When intermetallic CoCuAl (P4/nmm) is calculated with optB88-vdW, the magnetic moment is 0.4 μB per atom.

When Co3Ga2Ge (cobalt gallium germanide) (Cmmm) (applied [100]–[001] shear of +3.6%) is calculated with DFT (PBEsol), the magnetic moment is 0.2 μB per atom.

When V2HfWS8 (vanadium hafnium tungsten sulfide) (Pmm2) is calculated with HSE06+D3(BJ), the magnetic moment is 0.2 μB per atom.

When Ca3Fe2O5 (calcium iron oxide) (Immm) is calculated with WC, the magnetic moment is 0.6 μB per atom.

We ran hybrid DFT (HSE06) on SnV3CGe3 (P3m1) (at the lattice parameters of SnSi3CGe3) and found that its magnetic moment is 0.4 μB per atom.

When WVO4 (Imm2) is calculated with hybrid DFT (HSE06), the magnetic moment is 0.5 μB per atom.

We ran DFT (LDA) on FeMn4 (I4/m) (at 4 GPa) and found that its magnetic moment is 0.0 μB per atom.

When intermetallic YMnCo4 (F-43m) is calculated with DFT (PBEsol), the magnetic moment is 1.6 μB per atom.